According to PBEsol, Ruddlesden–Popper Li2La2Ti3O10 ((110) in-plane biaxial strain of +1.5%, no out-of-plane cell relaxation) has a hole mass (harmonic mean over directions) of 1.570 m_e, an energy relative to the unstrained cell of 4.207 meV/atom and a mean in-plane stress, positive in tension of 4.303 GPa.
According to r²SCAN, gamma-HMnO2 in P21/c (+1.5% shear, axes [100] and [010]) has a hole mass (harmonic mean over directions) of 2.857 m_e, a largest spin moment on one atom of 3.682 μB, an energy relative to the unstrained cell of 0.430 meV/atom and a shear stress of 1.043 GPa.
At the PBEsol level, LuRbTe2 in I4/mcm shows a hole mass (harmonic mean over directions) of 0.918 m_e.
At the TPSS level, Cd2Sb2O7 in Fd-3m (remark: doubtful) shows a hole mass (harmonic mean over directions) of 2.970 m_e.
According to PBE, AgCuCl2 in P3m1 ((0001) in-plane biaxial strain of +3.6%, no out-of-plane cell relaxation) (remark: doubtful: the gap is so narrow that the bands may be inverted) has a hole mass (harmonic mean over directions) of 0.889 m_e.
At the rVV10 level, PaOBr3 in C2/m (+2.4% shear, axes [100] and [010]) (remark: doubtful) shows a hole mass (harmonic mean over directions) of 2.025 m_e.
According to PBEsol, HgGaAlO4 in R3m (+3% shear, axes [11-20] and [0001]) (remark: doubtful: the cells may differ in a second way, such as a distortion that only some of them made, so their differences needn't come from the stated change) has a hole mass (harmonic mean over directions) of 8.486 m_e, an energy relative to the unstrained cell of 0.116 meV/atom and a shear stress of 0.762 GPa.
At the PBEsol level, GeSiN2O in P21 (-2.4% biaxial strain in the (001) plane) shows a hole mass (harmonic mean over directions) of 1.676 m_e, an energy relative to the unstrained cell of 11.45 meV/atom and a mean in-plane stress, positive in tension of -5.891 GPa.
According to PBE, GeSi3O8 in C2/m (+2% biaxial strain in the (100) plane, other dimensions held) has a hole mass (harmonic mean over directions) of 1.332 m_e.
According to PBE, ordered InGa0.5Al0.5O3 in R3 (-2.4% axial strain in the [1-100] direction) (remark: doubtful) has a hole mass (harmonic mean over directions) of 1.636 m_e.
According to LAK, a sheet of SnZnTe2 (+3% biaxial strain in its plane) has a hole mass (harmonic mean over directions) of 0.830 m_e, an energy relative to the unstrained cell of 15.31 meV/atom and a mean in-plane stress, positive in tension of 1.861 N/m.
According to PBE, CaSnZr2O6 in P4/mmm (remark: doubtful) has a hole mass (harmonic mean over directions) of 1.605 m_e.
At the PBEsol level, Ge3Si3N8 in Pm (+2% biaxial strain in the (010) plane) (remark: doubtful) shows a hole mass (harmonic mean over directions) of 4.059 m_e and an energy relative to the unstrained cell of 12.68 meV/atom.
At the GLLB-SC level, CuPt-ordered InGaP2 in R3m (+3% biaxial strain in the (0001) plane) shows a hole mass (harmonic mean over directions) of 0.403 m_e.
According to r²SCAN, SrBiO2I in Cmcm (-0.5% axial strain in the [100] direction) has a hole mass (harmonic mean over directions) of 1.616 m_e.
According to PBEsol, RbInS2 in I4/mcm has a hole mass (harmonic mean over directions) of 0.718 m_e, a shear modulus (Hill average) of 14.29 GPa, a Young's modulus (Hill average) of 35.99 GPa, an elastic constant C11 of 45.40 GPa and an elastic constant C12 of 9.30 GPa.